With PBEsol, we obtain for the (0001) face of Sc2Pd2Sn (R-3m, rhombohedral) (d_slab = 14.7 Å) a calculated energy band gap of 0.0 eV. Calculations on an atomically thin sheet of Hf2ZrTiSe8 (P2/m, monoclinic) (1L) with rVV10 yield a calculated energy band gap of 0.2 eV. Calculations on HfMn2O3 (P-62c, hexagonal) with PBEsol+DMFT yield a calculated energy band gap of 0.0 eV. With HSE06, we obtain for the (110) surface of AgCuAu2Sn2 (Cmme) (8.0 Å film) a calculated energy band gap of 0.0 eV. With HISS, we obtain for the (110) face of NbMnFeAl (F-43m, cubic) (d_slab = 6.2 Å) a calculated energy band gap of 0.0 eV. Calculations on the (100) face of CaCoSi (P4/nmm, tetragonal) (d_slab = 9.7 Å) with LDA yield a calculated energy band gap of 0.0 eV. With HSE03, we obtain for Hf4ZnInC2 (P-6m2, hexagonal) a calculated energy band gap of 0.0 eV. Calculations on a (110)-oriented film of AuBi (~10 Å thick, outermost Au replaced by Cu) with HISS+SOC yield a calculated energy band gap of 0.0 eV. With HSE03, we obtain for the (110) surface of Ni4AgAl5 (P4/mmm) (8.1 Å film) a calculated energy band gap of 0.0 eV. With r2SCAN+D3(BJ), we obtain for a sheet of In2Te5(II) (C2/c) (2 layers) (remark: doubtful: the cells may differ in a second way, such as a distortion that only some of them made, so their differences needn't come from the stated change) a calculated energy band gap of 1.2 eV. Calculations on GaSF (R3m, rhombohedral) with HSE06+D3(BJ) yield a calculated energy band gap of 4.6 eV. Calculations on an atomically thin sheet of tetragonal antiperovskite Li2HOCl (number of layers: 3) with LDA yield a calculated energy band gap of 0.0 eV. Calculations on Zn2SnSiN4 (Pmn21, orthorhombic) with LDA yield a calculated energy band gap of 1.2 eV. With HSE06, we obtain for the (101) surface of Ca9In4 (I4/m) (14.7 Å film) a calculated energy band gap of 0.0 eV. With WC, we obtain for the (0001) face of CoNi2 (P-3m1, trigonal) (d_slab = 6.0 Å) a calculated energy band gap of 0.0 eV. With HSE06, we obtain for the (010) face of Al2O3 (P21/c, monoclinic) (d_slab = 12.0 Å) a calculated energy band gap of 5.0 eV. In experiments on bulk Al2O3 (α (sapphire), R-3c), the band gap is 8.8 eV. Calculations on a (0001)-oriented film of LaBr3 (~11 Å thick, outermost Br replaced by I) with HSE06 yield a calculated energy band gap of 3.9 eV. With HSE06, we obtain for the (001) face of Ca2WO5 (C2, monoclinic) (d_slab = 10.7 Å) a calculated energy band gap of 5.1 eV. Calculations on the (100) face of YGeS (I4/mmm, tetragonal) (d_slab = 5.6 Å) with r2SCAN yield a calculated energy band gap of 0.0 eV. With PBEsol, we obtain for a (10-11)-oriented film of Ir3Sn4 (~7 Å thick, outermost Sn replaced by Si) a calculated energy band gap of 0.0 eV. Calculations on an atomically thin sheet of C3NH5Br (P-1, triclinic) (1L) with HLE17 yield a calculated energy band gap of 4.0 eV. With HSEsol, we obtain for HfTaSi (I4/mmm, tetragonal) a calculated energy band gap of 0.0 eV. Calculations on a (11-20)-oriented film of BaSr2Cu (around 9 Å in thickness, indices relative to the ordered structure's axes, outermost Ba exchanged for Ca) with rev-vdW-DF2 yield a calculated energy band gap of 0.0 eV. With r2SCAN+SOC, we obtain for the (11-20) surface of La2AsTe (R-3m) (11.0 Å film) a calculated energy band gap of 0.0 eV.